{"formula": "bare TiN(100)", "case": "reaction SiMe3Cl → SiMe3* + Cl* (SiMe3Cl = chlorotrimethylsilane), 1.16 nm² cell", "xc": "r²SCAN+rVV10", "remark": "its electronic state is in doubt", "Bader net atomic charge of the reacting Ti at the saddle point [e]": 1.90, "Bader net atomic charge of the reacting Si at the saddle point [e]": 2.44, "Bader net atomic charge of the reacting Cl at the saddle point [e]": -0.73}